Computed values

HSE06 hybrid DFT run on Sb2 Se3, Bi substituting for Se (site 1 of 2) in a sheet, 1 in 18 (remark: doubtful: the result may have an error that comes from the set-up or the analysis) finished: WF = 4.32 eV